1. tetragonal InTe in I4/mcm, -0.8% biaxial strain in the (100) plane: PET-OMat-S (machine-learned potential) energy relative to the unstrained cell 0.463 meV/atom, mean in-plane stress, positive in tension -0.292 GPa
2. Zr3Au2In in P4/mmm, +2% axial strain in the [001] direction: DFT-r2SCAN (remark: doubtful) energy relative to the unstrained cell 2.492 meV/atom
3. In4BAs3Sb2 in Cm, -1% (001) biaxial strain: DFT-PBEsol energy relative to the unstrained cell 1.746 meV/atom, mean in-plane stress, positive in tension -1.004 GPa
4. D019 MoCo3 in P63/mmc, -3% uniaxial strain along [1-100], other dimensions held: EAM (force field) energy relative to the unstrained cell -21.19 meV/atom, uniaxial stress, positive in tension -4.269 GPa
5. 9R perovskite BaSiO3, +0.75% (0001) biaxial strain: rigid-ion Morse (force field) energy relative to the unstrained cell 1.355 meV/atom, mean in-plane stress, positive in tension 2.310 GPa
6. CaOF in C2/m, +3.6% biaxial strain in the (001) plane: PBEsol+D3(BJ)-ATM energy relative to the unstrained cell 13.92 meV/atom, mean in-plane stress, positive in tension 4.689 GPa
7. SC16 GaAs, -4.5% strain along [111], no Poisson relaxation: N12 energy relative to the unstrained cell 18.61 meV/atom, uniaxial stress, positive in tension -6.254 GPa
8. CrCoPt6 in P4mm, -1% (001) biaxial strain: PET-OMat-S (machine-learned potential) energy relative to the unstrained cell 2.321 meV/atom, mean in-plane stress, positive in tension -2.590 GPa
9. α-CF4 in C2/c, +1% (001) biaxial strain: r2SCAN+rVV10 energy relative to the unstrained cell 0.158 meV/atom, mean in-plane stress, positive in tension 0.200 GPa
10. Ru2Al3 in I4/mmm, -0.75% axial strain in the [100] direction: SevenNet-l3i5 (machine-learned potential) energy relative to the unstrained cell 0.204 meV/atom, uniaxial stress, positive in tension -0.626 GPa
11. CaScSb2 in I4/mmm, +2.4% (001) biaxial strain: PET-OMat-S (machine-learned potential) energy relative to the unstrained cell 8.442 meV/atom, mean in-plane stress, positive in tension 1.875 GPa
12. antiperovskite Sr3SnO, applied [110]–[001] shear of +4.5%: N12 energy relative to the unstrained cell 7.236 meV/atom, shear stress 1.938 GPa
13. Co3CuAl3 in R3m, +1.5% axial strain in the [0001] direction: PET-OMat-S (machine-learned potential) energy relative to the unstrained cell 1.865 meV/atom, uniaxial stress, positive in tension 3.169 GPa
14. In5GaAlN7 in R3m, -1.5% uniaxial strain along [0001], other dimensions held: DFT-PBEsol energy relative to the unstrained cell 3.409 meV/atom, uniaxial stress, positive in tension -6.076 GPa
15. Ga2B2As3Sb in P3m1, +1% biaxial strain in the (10-10) plane: PET-MAD-S 1.6 (machine-learned potential) energy relative to the unstrained cell 2.437 meV/atom, mean in-plane stress, positive in tension 1.927 GPa
16. Ta4Pt5Pd in P4/mmm, +4.5% uniaxial strain along [100]: DFT-HSE06 (remark: doubtful) energy relative to the unstrained cell 31.78 meV/atom
17. ordered Ta0.2Nb0.8Ru in P2/m, +0.8% axial strain in the [001] direction: PET-OMat-S (machine-learned potential) energy relative to the unstrained cell 0.645 meV/atom, uniaxial stress, positive in tension 1.617 GPa
18. Hf2Si in I4/mcm, -1.5% axial strain in the [100] direction: PET-OMat-S (machine-learned potential) energy relative to the unstrained cell 2.659 meV/atom, uniaxial stress, positive in tension -2.979 GPa
19. Ba3Be3As2PH3 in R3, +0.8% biaxial strain in the (10-10) plane: DFT-r2SCAN energy relative to the unstrained cell 0.819 meV/atom, mean in-plane stress, positive in tension 1.002 GPa
20. stannite Ag2ZnSiSe4, -1% (001) biaxial strain: DFT-r2SCAN energy relative to the unstrained cell 1.001 meV/atom, mean in-plane stress, positive in tension -0.647 GPa
21. Zr2CoNiSi2 in C2/m, +1.5% strain along [100], no Poisson relaxation: PET-OMat-S (machine-learned potential) energy relative to the unstrained cell 2.953 meV/atom, uniaxial stress, positive in tension 4.163 GPa
22. Sr3HfTiO7 in I4mm, +2.25% (110) biaxial strain: SevenNet-0 (machine-learned potential) energy relative to the unstrained cell 10.62 meV/atom, mean in-plane stress, positive in tension 5.183 GPa
23. Sc2Nb2Fe2SiGe3 in Cm, +1.5% biaxial strain in the (100) plane, other dimensions held: PET-MAD-S 1.6 (machine-learned potential) energy relative to the unstrained cell 6.410 meV/atom, mean in-plane stress, positive in tension 4.157 GPa
24. Sc3Hf2ZrRu3Ir3 in Imm2, -2.25% (010) biaxial strain: MACE-MPA-0 (machine-learned potential) energy relative to the unstrained cell 17.75 meV/atom, mean in-plane stress, positive in tension -7.747 GPa